Simulation summary

| formula | system | theory | As-In distance at the transition state (a bond that the reaction forms) [Å] | H-P distance at the transition state (a bond that the reaction forms) [Å] | As-H distance at the transition state (a bond that the reaction breaks) [Å] | lower bound on the transition state's imaginary frequency [cm-1] |
|---|---|---|---|---|---|---|
| clean (110) surface of InP | reaction AsH3(g) → AsH2* + H* (dissociative adsorption; AsH2 goes to the In atom and H to the P atom) at two bonded surface atoms (bare In and bare P), 1.47 nm² cell | r²SCAN+rVV10 | 2.69 | 1.72 | 1.83 | 845 |